Crystal & Case & Theory & Effective coordination number of aluminum & Mean interatomic distance from Al to its bonded neighbors [angstrom] & Effective coordination number of calcium & Mean interatomic distance from Ca to its bonded neighbors [angstrom] & Effective coordination number of zirconium & Mean interatomic distance from Zr to its bonded neighbors [angstrom] \\
\hline
Ca/Zr co-substituted AlN in the layered hexagonal phase, kept flat, with cation-site fractions of 16.7% and 16.7%, respectively & in-plane lattice fixed to that of wurtzite (0001) at 0% biaxial strain, one Al$_{32}$Ca$_8$Zr$_8$N$_{48}$ special quasirandom structure & r²SCAN+rVV10 & 3.4 & 1.857 & 4.4 & 2.213 & 4.2 & 2.059 \\